Crystal  Space group  System  Method  Remark  Result
amorphous Si<sub>36</sub>O<sub>75</sub>H<sub>6</sub> cell representing SiO<sub>2</sub> with one OH per six silicon atoms  -  one CH4 molecule, at one cell's bottleneck, in a ring of 10 Si and 10 O atoms, centred 2.37 Å from the nearest atom of the undisturbed glass, closest contact H to O 2.02 Å, at the transition state  r2SCAN+rVV10  the glass is a bond-switching model  harmonic wavenumber of the guest with the glass held still (7th highest mode) 1350 cm-1; harmonic wavenumber of the guest with the glass held still (8th highest mode) 1330 cm-1; harmonic wavenumber of the guest with the glass held still (9th highest mode) 1320 cm-1; harmonic wavenumber of the guest with the glass held still (10th highest mode) 410 cm-1; harmonic wavenumber of the guest with the glass held still (11th highest mode) 380 cm-1; harmonic wavenumber of the guest with the glass held still (12th highest mode) 280 cm-1
reaction Ru(C2H5)Cp(CO)2* → Ru(CH3CH)Cp(CO)2* + H* on Ru(0001) precovered with 3.8 NH per nm²  -  1.59 nm² cell  RPBE//rev-vdW-DF2  -  energy of the transition state relative to the gas-phase reactant 0.97 eV; energy of the transition state less that on the clean surface, both relative to the gas 0.85 eV
the gas-phase reaction [Sc(SiH3)3]2 → 2 Sc(SiH3)3  -  -  ωB97M(2)//PBE0-D3(BJ)  not checked against measurements  dissociation enthalpy at 298 K 372.0 kJ/mol
structurally reorganized variant of NH<sub>2</sub>- and NH-bearing amorphous Si<sub>3</sub>N<sub>4</sub>  -  one impact of a neutral 5 eV H atom, incident along the normal, on a line that passes 1.12 Å from N 4.2 Å below the top and 0.41 Å from Si 5.2 Å below the top, slab at 0 K, at the moment of the greatest force on the projectile  r2SCAN molecular dynamics  one trajectory, not a mean; a learned potential made the glass  force on the projectile 14.4 eV/Å; distance from the projectile to the nearest Si atom 1.16 Å; depth of the projectile (below the host's highest atom, negative above it) 4.22 Å
aqueous Si(OH)<sub>2</sub>F-OSi(OH)<sub>3</sub> + OH⁻ reaction (Si–O cleavage, SiO<sub>2</sub> cluster model)  -  2 further explicit waters, etchant at 1 mol/L, associative path  LC-ωPBE-D3(BJ)/SMD//B3LYP-D4  this method missed its lab check  Gibbs energy of the reactant complex relative to the separated reactants (25 °C) -40.6 kJ/mol; Gibbs energy of the first transition state relative to the separated reactants (Si-O forms and H transfer, 25 °C) -7.7 kJ/mol; Gibbs energy of the intermediate relative to the separated reactants (adduct, 25 °C) -48.0 kJ/mol; Gibbs energy of the second transition state relative to the separated reactants (Si-O breaks, 25 °C) -3.9 kJ/mol; Gibbs energy of the product complex relative to the separated reactants (25 °C) -27.7 kJ/mol
amorphous In-Ga-Zn-O (In:Ga:Zn = 2:2:1)  -  O atom (bonded to 2 Ga and 1 Zn; 3.09 Å from the defect) at interstitial H (charge -1; as a hydroxyl; nearest metals Ga at 2.3 Å, Ga at 2.8 Å, In at 2.9 Å, Zn at 2.9 Å and In at 3.3 Å)  LAK on r2SCAN geometries  such values missed their lab check; a learned potential made the glass; metals trap two of the electrons, and in HSE06 such forms are almost never as stable as charge +1; includes a lasting rearrangement of the glass  quadrupole coupling C_Q of ¹⁷O 4.70 MHz
gamma-InSe  R3m  Ge on Se's site, on the 3a site with 3 In neighbours at a mean 2.65 Å  HSE06  -  distance from the Ge atom to its nearest neighbour, In (charge 0) 2.57 Å; displacement of the Ge atom from the lattice site (charge 0) 0.20 Å; distance from the Ge atom to its nearest neighbour, In (charge -1) 2.58 Å; displacement of the Ge atom from the lattice site (charge -1) 0.19 Å; distance from the Ge atom to its nearest neighbour, In (charge -2) 2.61 Å; displacement of the Ge atom from the lattice site (charge -2) 0.53 Å
the aqueous cleavage of the Si-Si bond of SiF3-Si(SiH3)3 (a cluster model of silicon) by OH⁻  -  3 further explicit waters, etchant at 1 mol/L, associative path  ωB97M-V/C-PCM//B3LYP-D4  this method missed its lab check  Gibbs energy of the reactant complex relative to the separated reactants (25 °C) 45.5 kJ/mol; Gibbs energy of the first intermediate relative to the separated reactants (adduct, 25 °C) -79.0 kJ/mol; Gibbs energy of the second transition state relative to the separated reactants (Si-Si breaks, 25 °C) -46.0 kJ/mol; Gibbs energy of the second intermediate relative to the separated reactants (with the bond broken and a new group on the center, 25 °C) -54.8 kJ/mol; Gibbs energy of the third intermediate relative to the separated reactants (with the bond broken and a new group on the center, 25 °C) -40.2 kJ/mol; Gibbs energy of the fourth transition state relative to the separated reactants (H transfer, 25 °C) -35.0 kJ/mol
Be<sub>2</sub>Re  P6<sub>3</sub>/mmc, no. 194  r2SCAN structure  r2SCAN with spin–orbit coupling + Boltzmann transport with a constant mean free path  not checked against measurements  transverse orbital magnetoresistance Δρ/ρ (averaged over three axes, with field times mean free path at 100 T nm) 1.1 %; transverse orbital magnetoresistance Δρ/ρ (averaged over three axes, with field times mean free path at 1000 T nm) 36 %; longitudinal orbital magnetoresistance Δρ/ρ (averaged over three axes, with field times mean free path at 100 T nm) 0.41 %; longitudinal orbital magnetoresistance Δρ/ρ (averaged over three axes, with field times mean free path at 1000 T nm) 11 %
a single Ru adatom on Mg(0001)  -  -  r2SCAN+rVV10  this method missed its lab check on metal adatoms; functionals disagree on its spin; one such structure, met by chance  adsorption energy from the free atom, once it has entered or rearranged the surface -4.474 eV
α-quartz SiO<sub>2</sub>  -  vacant silicon site neighboring a carbon atom occupying a silicon lattice site (VSi–CSi), charge -3, spin 1/2, about C1 symmetry, nucleus: Si with 4 O at 1.60 to 1.62 Å, part of the defect, 4.0 Å from the atom with the most spin  HSE06  HSE06, which gave the structure, may spread the hole too far; the isotropic part lacks core polarization  isotropic ²⁹Si hyperfine coupling a 0.03 MHz; axial ²⁹Si hyperfine coupling b (A∥ = a + 2b) -0.21 MHz
polar o-HfO<sub>2</sub> (110) (bulk Pmn2_1, free-standing slab, 5 cation layers)  -  indexed on a 3.4 × 5.1 × 3.8 Å cell, at -1.5% biaxial strain, bare  one-shot HSE06 on r2SCAN+rVV10 orbitals and geometries  not checked against measurements; the k-mesh can miss a band edge  electron affinity (from the bulk band edge, mean of both faces) 2.45 eV
amorphous In-Ga-Zn oxide (In:Ga:Zn = 1:3:2)  -  Zn atom (bonded to 5 O; 3.61 Å from the defect) at an O vacancy (charge +2; the missing O was bonded to 2 Ga and 1 Zn; nearest metals Ga at 2.3 Å, Zn at 2.7 Å, Ga at 3.2 Å, Ga at 3.4 Å and Zn at 3.5 Å)  LAK on r2SCAN geometries  such values missed their lab check; a learned potential made the glass  quadrupole coupling C_Q of ⁶⁷Zn 5.3 MHz
amorphous In-Ga-Zn-O (In:Ga:Zn = 5:1:3)  -  O atom (neighbours Ga at 1.90 Å (which has 5 O), Zn at 2.16 Å (4 O), In at 2.16 Å (5 O), Zn at 2.17 Å (5 O); 2.49 Å from the defect) at an O vacancy (charge +2; the missing O was bonded to 3 In and 1 Ga; nearest metals In at 2.3 Å, In at 2.3 Å, Ga at 2.5 Å, In at 2.6 Å and In at 3.4 Å), 1 eV broadening, energy scale calibrated to ZnO's measured peak  LAK with a full core hole on r2SCAN geometries  not checked against measurements; a learned potential made the glass  peak cross-section of the O K-edge absorption (1st of 3 peaks) 1.25 Mb; peak cross-section of the O K-edge absorption (2nd of 3 peaks) 0.58 Mb; peak cross-section of the O K-edge absorption (3rd of 3 peaks) 0.51 Mb
low-density a-InGaZnO<sub>4</sub> model with ρ = 5.53 g·cm⁻³  -  In atom (bonded to 5 O; 2.87 Å from the defect) at an O vacancy (charge +2; the missing O was bonded to 2 In and 1 Zn; nearest metals Zn at 2.8 Å, In at 2.9 Å, Zn at 3.2 Å, In at 3.3 Å and Ga at 3.6 Å)  LAK on r2SCAN geometries  such values missed their lab check, which had only other elements; a learned potential made the glass  quadrupole coupling C_Q of ¹¹⁵In 362 MHz
Al<sub>7</sub>BN<sub>8</sub>  Cm, no. 8  yttrium atom occupying an aluminum lattice site (YAl), an ordered alloy, on the 4b site with 4 N neighbours at a mean 1.90 Å  DD-RSH-CAM  the carriers may be the host's own; a further charge may be stable  lowest stable charge -2 e